Calculated properties

## wurtzite AlN with Zn on 8.33% of the cation sites and Ti on 8.33% of the cation sites, (0001) film at -3% biaxial strain, one quasi-random Al40Zn4Ti4N48 cell
DFT-LDA results
remark: not checked against measurements
κ_⊥ (static, perpendicular to c, fixed strain): 8.77
static dielectric tensor component ε_33 at fixed strain: 10.87

## zircon-type HfSiO4, Al interstitial
DD-RSH-CAM results
shortest Al–O bond length, q = +3: 1.80 Å
shortest Al–O bond length, q = +1: 1.67 Å